DFT results

At the r2SCAN+rVV10 level, a Cl atom (bonded to Ti and Si of the surface) of reacted Si2Cl6 (split into Cl2Si2 (on Si and Ti), 3 × Cl (on Ti) and Cl (on Si and Ti)) on pristine (001) facet of C54-type TiSi2 (surface coverage 0.64 nm⁻²) (remark: the thin slab distorts; the surface is metastable, as it has a lower form; other products may be lower) shows a length of the Cl-Ti bond to the substrate of 2.47 Å, a length of the Cl-Si bond to the substrate of 2.51 Å and a z − z(top heavy atom of the adsorbate-free surface) of 2.0 Å. According to optB88-vdW//rev-vdW-DF2, *Ti(CH3)I3 → *TiI3 + *CH3 on the Al-terminated (110) facet of Al3Ti (remark: this method puts whole depositions too far uphill) has a reaction energy relative to isolated adsorbed species, without coadsorbate interactions of 0.08 eV. According to hybrid DFT (HSE06), the F_i–Zn_Si pair in c-Si (charge 0, spin 1/2, about Cs symmetry, nucleus: Si with 4 Si at 2.35 to 2.36 Å, 6.09 Å from the atom with the most spin, mean of 2 alike) (remark: the isotropic part lacks core polarization) has a smallest-magnitude principal value of the ²⁹Si hyperfine tensor of -5.82 MHz, a ²⁹Si A-tensor principal component of second-largest magnitude of -6.21 MHz and a silicon-29 hyperfine interaction along the principal axis of strongest coupling of -16.1 MHz. At the rev-vdW-DF2//r2SCAN+rVV10 level, the etch step *Ga + *NH2 + HF(g) → *Ga-F + NH3(g) (HF turning NH2 into NH3; once the site has reacted with 2 HF) on clean GaN(10-10) (supercell cross-section 0.99 nm²) (remark: not checked against measurements; a better way to the gas may need less) shows an overall barrier height (greatest energy of any state above any preceding one, desorption steps included) of 2.50 eV.